Calculated properties

According to transition-state theory on HSE06-D3(BJ)//r²SCAN+rVV10, MoCl5 adsorbed on a full inhibitor layer of aniline (bound by aniline + OH* → C6H6N* + H2O; 4.5 per nm²) on amorphous Al2O3 with 7.2×10¹⁴ OH/cm² (1.11 nm² cell) (remark: not checked against measurements; its electronic state is in doubt; one patch of a glass that a learned potential made; the slab has a lower form; with estimated vibrations) has an Arrhenius E_a for molecular desorption at 400 °C of 0.46 eV, a log10 of the first-order rate constant for molecular desorption in s⁻¹ at 250 °C of 12.0 and a log10 of the first-order rate constant for molecular desorption in s⁻¹ at 400 °C of 13.1. According to r²SCAN, an O atom (bonded to 3 Ga; 2.49 Å from the defect) at interstitial H (charge -1; as a hydroxyl; nearest metals Ga at 2.5 Å, Ga at 2.6 Å, Ga at 2.9 Å, Ga at 3.0 Å and Zn at 3.2 Å) in amorphous indium gallium zinc oxide with an atomic ratio of In:Ga:Zn = 1:2:1 (remark: such values missed their lab check; a learned potential made the glass; metals trap two of the electrons, and in HSE06 such forms are almost never as stable as charge +1) has a ¹⁷O quadrupole coupling constant (C_Q) of 5.25 MHz and an electric-field-gradient (EFG) asymmetry η of 0.35. According to CCSD(T)//PBE0-D3(BJ), the gas-phase reaction P(NMe2)3 + NH3 → P(NH2)(NMe2)2 + HNMe2 (remark: not checked against measurements; the barrier from the reactants' complex may be much higher) has an enthalpy of activation at 298 K (one step, relative to separated reactants) of 184.8 kJ/mol. At the r²SCAN-D4//ωB97X-D3(BJ) level, gaseous AlS⁺ (triplet, cation of: aluminium monosulfide) (remark: the singlet is spin-contaminated, so the true gap is probably about twice this) shows a triplet-to-singlet electronic energy change of 0.10 eV. According to ωB97X-D3(BJ), gaseous SiMe2(NH2) (name: amidodimethylsilicon) has a ZPVE of 2.716 eV. According to LDA, the 8-formula-unit SrTiO3 perovskite supercell with 4 Ba substituted for Sr (one quasi-random cell, (001) film at 0% biaxial strain, space group Cc, pseudocubic axes a ≤ b) (remark: the same calculation in PBEsol on the r2SCAN+rVV10 structure missed its lab check; for one orientation of the dopants) has a clamped-ion permittivity ε_∞,a of 6.36, a high-frequency dielectric constant along b of 6.36 and an electronic (ion-clamped) permittivity along c of 6.36. According to r²SCAN+rVV10, H-adsorbed wurtzite ZnO(10-10) (4.5 atoms/nm², initially bare) (1.34 nm² cell) has a N_broken (back bonds, per cell) of 0.0. According to PBE0-D3(BJ)/SMD//B3LYP-D4, Si–Cl bond cleavage in SiH3-Cl by HF in aqueous solution (3 further explicit waters, etchant at 1 mol/L, associative path) (remark: this method missed its lab check; rough, as its top isn't a saddle) has a ΔG‡(25 °C, largest rise from reactants or any earlier minimum) of 43.5 kJ/mol and a log₁₀(k_TST/s⁻¹) per bond (25 °C, [etchant] = 1 M) of 5.2. According to LDA, a 5-layer stack of BN in Ab Ca Ab Ca Ac stacking (sites lettered from the bottom, anions in capitals) (remark: not checked against measurements) has a lattice constant set equal to that of the freestanding monolayer of 2.489 Å, a potential step (top vacuum minus bottom vacuum) of -151.4 mV and a 2D electric polarization along the upward surface normal of -1.341 pC/m. According to transition-state theory on rev-vdW-DF2//r²SCAN+rVV10, the etch step (*Ge)(*GeH)2GeF + H2O(g) → (*Ge)(*GeH)GeF(OH) + *GeH2 (H2O breaking the Ge-Ge chain bond) on Ge(110) with a single hydrogen atom chemisorbed on each first-layer germanium atom (1.36 nm² cell) (remark: r2SCAN+rVV10 missed its lab check on barriers) has a log₁₀[r(1 Torr, 25 °C)/s⁻¹] for reaction from the gas phase (r per free site) of -23.1, a log₁₀[r(1 Torr, 250 °C)/s⁻¹] for reaction from the gas phase (r per free site) of -12.2, a log₁₀[r(1 Torr, 600 °C)/s⁻¹] for reaction from the gas phase (r per free site) of -6.2, a log base 10 of the per-second reaction rate constant of the adsorbed species at 25 °C of -17.8 and a log base 10 of the per-second reaction rate constant of the adsorbed species at 250 °C of -5.3. At the harmonic transition-state theory on rev-vdW-DF2 level, the reaction MoH2Cp2* → MoHCp2* + H* on Mo(110) precovered with 11.4 H per nm² (1.75 nm² cell) (remark: this method missed its lab check on clean surfaces' barriers; an adsorbed state may be short-lived; may be too fast, as any rise to the separated fragments isn't counted) shows a base-10 logarithm of the forward reaction rate constant in s⁻¹ at 200 °C of 9.5, a base-10 logarithm of the forward reaction rate constant in s⁻¹ at 300 °C of 10.2 and a base-10 logarithm of the forward reaction rate constant in s⁻¹ at 400 °C of 10.7. According to r²SCAN + harmonic transition-state theory, oxygen vacancy (V_O) close to the interface between amorphous Al2O3 and amorphous InGa3Zn2O8 (0.8 Å into the amorphous InGa3Zn2O8 from interface 2, total charge +2, reaction: H in the O vacancy + H on a nearby anion → the vacancy + H2) (remark: one path at one site in one model; only H's modes are counted; no tunnelling; not checked against measurements) has a H/D KIE for the reverse step at 125 °C of 1.9 and a H/D KIE for the reverse step at 400 °C of 1.9. At the r²SCAN level, the Zr_Hf–V_O complex in baddeleyite-type hafnium dioxide (on the O site with 4 Hf neighbours at a mean 2.20 Å, net spin 0 μB at charge 0 and 1 μB at charge -1) (remark: such barriers missed their lab check, and real ones can be far lower) shows a classical electron capture barrier at charge 0 from the configuration coordinate diagram of 0.06 eV. At the PBE0-D3(BJ)/SMD//B3LYP-D4 level, the breaking of the Y-O bond in a cluster model of Y2O3, YCl2(H2O)-OY(OH)2(H2O), by aqueous H2O2 along a pathway that preserves the latter's O-O bond (3 further explicit waters, etchant at 1 mol/L, a path on which the metal first binds the new group) (remark: this method missed its lab check; includes the metal's uptake of water; the metal may hold too few waters; forms with a further bridge, which can be much lower, were left out) shows a ΔG_RC relative to isolated reactants (T = 25 °C) of -72.1 kJ/mol, a G_rel of the 1st TS (forming Y–O bond, 25 °C, zero at separated reactants) of -46.0 kJ/mol, a free energy of intermediate 1 (bond not yet cleaved, new ligand other than water bound to the metal) at 25 °C with respect to the separated reactants of -71.3 kJ/mol, a relative Gibbs energy ΔG of INT2 (bond uncleaved, incoming non-water group bound to the metal, 25 °C, separated reactants as zero) of -78.3 kJ/mol, a free energy of the third transition state (2 hydrogen transfers) relative to the isolated reactants at 25 °C of -51.0 kJ/mol and a free-energy change from the separated reactants to the third intermediate at 25 °C (scissile bond intact, incoming non-water group coordinated to the metal) of -49.1 kJ/mol. At the PBEsol on r²SCAN geometries level, one impact of a neutral 50 eV Ar atom on Si(100)-(2×1):Cl with one Cl per dimer Si atom (incident along the normal, aimed at a point 0.1 Å from the highest atom, which is Cl, on a line that passes 0.10 Å from Cl 1.9 Å above the top and 0.67 Å from Si at the top, slab at 0 K) (remark: not checked against measurements; one trajectory, not a mean) shows a reaction energy for initial slab + free projectile → relaxed slab + outgoing species at rest of 7.90 eV. At the r²SCAN+rVV10 level, Ti_Se point defect in suspended monolayer 2H-WSe2 (remark: not checked against measurements) shows a formation energy when neutral (from hcp Ti and solid Se) of 2.85 eV.